Calculated properties

Sr8ZnAg [Cmmm]; r²SCAN+rVV10; formation energy -0.06 eV per atom
AlTaNbW5 [Pm]; GGA-PBEsol; density of states within about 0.4 eV of the Fermi level 0.644 states/eV per atom; shear modulus (Hill average) 101.2 GPa; Young's modulus (Hill average) 268.2 GPa; highest zone-centre vibration of the computed cell 334.9 cm⁻¹; energy of mixing from AlTa2W5 and AlNb2W5 in the Pm structure 1.573 meV/atom; Poisson's ratio (Hill average) 0.326
ZnGeO3 [Pnma], (100) surface, 5.1 Å film; HSE12s; theoretical band gap 3.50 eV
CuGeF6 [P-1], neutral Cu antisite on the Ge site, 32-atom simulation cell; SOGGA11 (remark: doubtful); net spin moment of the cell 3 μB; largest spin moment on one atom 0.868 μB
MgCd2Hg2Te5 [Cm], neutral interstitial Hg, supercell size: 30 atoms, reference: pure elements; PET-OMat-S (machine-learned potential); formation energy 1.09 eV
IrCo7Ni2(100) surface [C2/m], film thickness 12.5 Å; LDA; magnetic moment 1.27 μB per atom
NiAs-type MgSe(11-20) surface [P6_3/mmc], film thickness 11.5 Å; MS2; ionization energy 6.06 eV
α-cristobalite GeO2; SCAN+rVV10 (remark: doubtful: it includes the strain energy of another functional's geometry); formation energy -1.78 eV per atom; vs experiment: GeO2 (phase not stated): formation enthalpy = -538 kJ/mol (298 K)